Calculated properties

Formula; Symmetry; Case; Theory; Remark; net magnetization [Bohr magnetons per atom]
tetragonal Ni3Fe2Mn (101) surface; P4/nmm, No. 129; 9.9 Å film; HISS; -; 2.12
Pt2CoZr; -; (100)-oriented film, about 8 Å thick ({110} on the underlying tetragonal axes); DFT (LDA); -; 0.27
tetragonal Co3ZrSc2; P4/mmm, No. 123; -; optPBE-vdW; -; 0.22
tetragonal Cu2MnMgS4 (100) surface; I-42m, No. 121; 8.0 Å film; DFT-r2SCAN; -; 0.38
rhombohedral VMgN2 (10-10) surface; R-3m, No. 166; 4.2 Å film; DFT-PBEsol; -; 0.08
monoclinic Ni5Co2Fe5; C2/m, No. 12; -; DFT-r2SCAN; -; 1.75
Cu2Ni3Co; -; (0001)-oriented film, about 12 Å thick, with Pt for the outermost Ni; DFT-HSE06; doubtful: the run may have ended in a false, metastable or unconverged electronic or spin state; 0.59
tetragonal Cu4MnSc5 (110) surface; P4/mmm, No. 123; 9.0 Å film; DFT-HSE06; -; 0.25